compound; symmetry; method; remark; onset energy of strong light absorption (abs. coeff. 10/μm) [eV]
LaBiO2IBr; Imm2; evGW0@r2SCAN; doubtful: the result may have an error that comes from the set-up or the analysis; 4.194